r2SCAN+U and HSE06 predicts that K3CrO4 (space group Fmm2) has a maximum thickness-shear-mode (TSM) coupling coefficient k² of 4.8 %, a largest thin-film piezoelectric coefficient e_31,f of 0.34 C m⁻² and a maximum energy harvesting figure of merit of 1.4 GPa.

r2SCAN and PBEsol+U gives NiS14Si2Y6 (space group P3, no. 143) a maximum thickness-shear-mode (TSM) coupling coefficient k² of 28.3 %, a largest thin-film piezoelectric coefficient e_31,f of 2.21 C m⁻² and a maximum energy harvesting figure of merit of 19.5 GPa.

r²SCAN gives 51R-silicon carbide a maximum thickness-shear-mode (TSM) coupling coefficient k² of 0.0 %, a largest thin-film piezoelectric coefficient e_31,f of 0.01 C m⁻² and a maximum energy harvesting figure of merit of 0 GPa.

r²SCAN predicts that Ba3O9Y4 (space group R32, no. 155) has a maximum thickness-shear-mode (TSM) coupling coefficient k² of 0.1 %, a largest thin-film piezoelectric coefficient e_31,f of 0.24 C m⁻² and a maximum energy harvesting figure of merit of 0.3 GPa.